Calculated properties

Q: What does DFT (r2SCAN) give for the Rh3Cr (100) surface (I4/mmm) (slab thickness = 3.7 Å) (remark: doubtful)?
A: The vacuum work function is 4.6 eV.

Q: What does vdW-DF-cx give for a 2D slab of AgP2F12 (P-1) (1 ML)?
A: The vacuum work function is 9.6 eV.

Task: estimate the DFT (LDA) result for the Ru2SrO6 (10-11) surface (P-31m) (slab thickness = 10.2 Å).
Answer: vacuum work function 5.2 eV

Task: estimate the hybrid DFT (HSE06) result for the GaCo2Fe (110) surface (Fm-3m) (slab thickness = 6.0 Å) (remark: doubtful).
Answer: vacuum work function 4.7 eV

Task: estimate the DFT (r2SCAN) result for the FeSrN2 (110) surface (P21/c) (slab thickness = 8.8 Å).
Answer: vacuum work function 1.9 eV

Task: estimate the DFT (PBEsol) result for a (100) film of CePd2Si2 (about 8 Å thick, with La for the outermost Ce).
Answer: vacuum work function 3.9 eV

Task: estimate the DFT (PBEsol) result for the FeTi5N6 (010) surface (C2/m) (slab thickness = 4.5 Å) (remark: not the ground state).
Answer: vacuum work function 3.5 eV

Q: What does HSEsol give for the IrTaHf2 (110) surface (P4/mmm) (slab thickness = 9.2 Å)?
A: The vacuum work function is 4.4 eV.

Task: estimate the hybrid DFT (HSE06) result for the (11-20) surface of Sc3S2 (R-3m) (7.1 Å film).
Answer: vacuum work function 3.0 eV

Task: estimate the DFT (PBEsol) result for the (11-20) surface of Co2Pt2Ni3 (R3m) (3.9 Å film).
Answer: vacuum work function 4.9 eV

Task: estimate the DFT (PBEsol) result for the Zn5Pd (10-10) surface (P-62m) (slab thickness = 8.2 Å).
Answer: vacuum work function 4.0 eV

Task: estimate the DFT (r2SCAN) result for the In5TiZr4 (110) surface (P4/mmm) (slab thickness = 8.7 Å).
Answer: vacuum work function 3.9 eV